- RbCu2TaTe4 (Ama2, no. 40): r²SCAN+rVV10 shear modulus 9.2 GPa, Young's modulus 24.5 GPa, Poisson ratio 0.33, density 6.08 g/cm³, hydrostatic bulk modulus 22.8 GPa, universal anisotropy index 5.6
- Cs2PtH6 (Fm-3m, no. 225): r2SCAN shear modulus 5.5 GPa, Young's modulus 14.5 GPa, Poisson ratio 0.33, density 4.29 g/cm³, hydrostatic bulk modulus 14.0 GPa, universal anisotropy index 0.00
- SrAuIn2 (Cmcm, no. 63): r2SCAN shear modulus 27.9 GPa, Young's modulus 71.1 GPa, Poisson ratio 0.27, density 8.37 g/cm³, hydrostatic bulk modulus 50.3 GPa, universal anisotropy index 0.75
- MgTi2S4 (C2/m, no. 12): r2SCAN shear modulus 45.2 GPa, Young's modulus 112 GPa, Poisson ratio 0.24, density 3.21 g/cm³, hydrostatic bulk modulus 73.0 GPa, universal anisotropy index 0.24
- YHfP2 (R-3m, no. 166): r2SCAN shear modulus 79.0 GPa, Young's modulus 194 GPa, Poisson ratio 0.23, density 6.82 g/cm³, hydrostatic bulk modulus 119 GPa, universal anisotropy index 0.73
- C4H9Br2NO2Pb2 (P-1, no. 2): r²SCAN+rVV10 shear modulus 6.5 GPa, Young's modulus 17.2 GPa, Poisson ratio 0.33, density 4.35 g/cm³, hydrostatic bulk modulus 16.3 GPa, universal anisotropy index 1.2
- LiMoO2(AsO4) (Pna21): r2SCAN shear modulus 52.4 GPa, Young's modulus 127 GPa, Poisson ratio 0.22, density 4.43 g/cm³, hydrostatic bulk modulus 74.3 GPa, universal anisotropy index 0.03 [measured: density 4.35 g/cm³ (directly measured density)]
- Ag2AlSbSe4 (P1): r²SCAN+rVV10 shear modulus 11.6 GPa, Young's modulus 31.6 GPa, Poisson ratio 0.37, density 5.56 g/cm³, hydrostatic bulk modulus 33.5 GPa, universal anisotropy index 2.9